At the r2SCAN+U+rVV10 level, Bi2Fe2O5 (space group No. 33) shows a formation enthalpy of -1.34 eV atom⁻¹.